Crystal & System & Theory & Remark & Reaction barrier measured from the adsorbed reactant [eV] \\
\hline
the reaction CH2OH* → CHOH* + H* on Ru(10-11) & - & RPBE//rev-vdW-DF2 & - & 0.35 \\
the reaction MoH2Cp2* → MoHCp2* + H* on Mo(110) precovered with 11.4 O per nm² & 1.75 nm² cell & RPBE//rev-vdW-DF2 & the layer has a lower arrangement that the search missed; the barrier may be far too high, as the path may not begin at the reactant's lowest pose; the layer rearranges into a higher form than its reference, and a lower one may exist; a lower path, on which other bonds change too, may exist; the reactant is unbound in this method, so this means little & 2.22 \\